crystal  space group  functional  density [g/cm³]  mean distance to the nearest neighbour [Å]
TaNi3AlGa  Pmm2, no. 25  r²SCAN  10.02  2.493